Computed values

1. BaNiS<sub>2</sub> [No. 129], +1% [001] uniaxial strain: DFT-PBEsol density of states within about 0.2 eV of the Fermi level 0.506 states/eV per atom
2. InN<sub>6</sub>Sc<sub>5</sub> [No. 65]: SevenNet-l3i5 (machine-learned potential) (remark: without LO-TO splitting) highest zone-center phonon frequency 592 cm-1